cleavage of the Si–N bond of the silicon nitride cluster model Si(NH₂)₃-NHSiF₃ by HF in aqueous solution, 3 extra explicit H2O, [etchant] = 1 M, associative pathway; ωB97M-V/SMD//B3LYP-D4 (remark: this method missed its lab check; probably overstates the barrier, as another protonated group would leave first; ωB97M-V's Si-N barriers are far below those from measured etch rates); gas-phase electronic part of the Gibbs energy barrier at 25 °C 54.3 kJ/mol; continuum solvation part of the Gibbs energy barrier at 25 °C 25.4 kJ/mol; zero-point part of the Gibbs energy barrier at 25 °C 1.1 kJ/mol; thermal enthalpy part of the Gibbs energy barrier at 25 °C -4.6 kJ/mol; entropic (-TΔS) part of the Gibbs energy barrier at 25 °C 10.7 kJ/mol
OH⁻-mediated Si–N bond breaking in the Si(OH)₃-N(SiH₃)₂ cluster model of silicon nitride in water, 3 extra explicit H2O, [etchant] = 1 M, associative pathway; ωB97M-V/SMD//B3LYP-D4 (remark: this method missed its lab check; ωB97M-V's Si-N barriers are far below those from measured etch rates); gas-phase electronic part of the Gibbs energy barrier at 25 °C 25.5 kJ/mol; continuum solvation part of the Gibbs energy barrier at 25 °C 39.6 kJ/mol; zero-point part of the Gibbs energy barrier at 25 °C 0.9 kJ/mol; thermal enthalpy part of the Gibbs energy barrier at 25 °C -2.8 kJ/mol; entropic (-TΔS) part of the Gibbs energy barrier at 25 °C 5.4 kJ/mol